First-principles data

## tetragonal Mn-Co-Pd compound MnCo₂Pd in P4mm, No. 99, pressurized to 3 GPa
r2SCAN+rVV10 results
theoretical E_g: 0.00 eV